| formula | space group | system | functional | cell length a [Å] | c-axis length [Å] | average bond length at the dopant site (8 nearest neighbors) [Å] | volumetric strain based on volume per atom [%] |
|---|---|---|---|---|---|---|---|
| RuIr2NiAl4 | R-3m | Fe substituting for Al (next to 4 Ir, 1 Ni and 3 Ru), 6.25% Fe | DFT-PBEsol | 4.188 | 20.44 | 2.567 | -0.127 |